{"formula": "missing O atom near the interface of amorphous La₂O₃ with amorphous SiO₂", "case": "1.5 Å into the amorphous SiO2 from interface 2, at a site bonded to 1 La + 2 Si", "xc": "TASK", "remark": "one site in one model; shallow levels aren't counted; includes a wider rearrangement of the stack", "stable charge state q at EF = EV (amorphous La₂O₃) [e]": 2, "charge state of lowest formation energy at the conduction band minimum of amorphous La₂O₃ [e]": 0.00}
{"formula": "an O vacancy near the interface of amorphous La2O3 on amorphous HfO2", "case": "5.8 Å into the amorphous La2O3 from interface 2, at a site bonded to 4 La", "xc": "HSE06 hybrid DFT", "remark": "one site in one model; shallow levels aren't counted; includes a wider rearrangement of the stack; a lower structure may be missing", "stable charge state q at EF = EV (amorphous La₂O₃) [e]": 2, "charge state of lowest formation energy at the conduction band minimum of amorphous La₂O₃ [e]": 0.00}